| Formula | Symmetry | Method | Total magnetic moment per atom [μ_B/atom] |
|---|---|---|---|
| C6H8N4 | Pna21, No. 33 | r2SCAN meta-GGA | 0.00 |